r2SCAN+rVV10 gives BrCu2I2Rb (Imm2) a net magnetic moment μ of 0.00 μ_B/atom. PBEsol gives AuCdZn2 (Cmcm) a net magnetic moment μ of 0.00 μ_B/atom. r2SCAN gives Pr2NiAs2 (P63/mmc) (remark: 4f moments left out) a net magnetic moment μ of 0.00 μ_B/atom. r2SCAN gives Ge2Sn17 (P1) a net magnetic moment μ of 0.00 μ_B/atom. r2SCANh gives FeO4Pr (P2_1/c) (remark: 4f moments left out) a net magnetic moment μ of 0.00 μ_B/atom. r2SCAN+U gives ZrNb2V2O6 (Cmcm) a net magnetic moment μ of 0.00 μ_B/atom. r2SCAN predicts that C2CrMo (P-6m2) has a net magnetic moment μ of 0.00 μ_B/atom. r2SCAN+rVV10 gives MgTe8 (P1) a net magnetic moment μ of 0.00 μ_B/atom. r2SCAN predicts that Al2Mg2O9Ta2 (P-3c1) has a net magnetic moment μ of 0.00 μ_B/atom. r2SCAN gives ZnAl2SiN4 (I-42m) a net magnetic moment μ of 0.00 μ_B/atom. r2SCAN gives GeScSi (Cmcm) a net magnetic moment μ of 0.00 μ_B/atom. r2SCAN+rVV10 gives Nb2FeCoSnSb (R3m) a net magnetic moment μ of 0.00 μ_B/atom. HSE06 gives Ca2GeO4 (Pnma) a net magnetic moment μ of 0.00 μ_B/atom. r2SCAN predicts that Al5La9S21 (R3) has a net magnetic moment μ of 0.00 μ_B/atom. r2SCAN+U gives Dy4HfMo3O14 (R-3) (remark: 4f moments left out; the magnetic order is undecided) a net magnetic moment μ of 0.27 μ_B/atom. r2SCAN gives Y3CCl3 (I4132) a net magnetic moment μ of 0.00 μ_B/atom.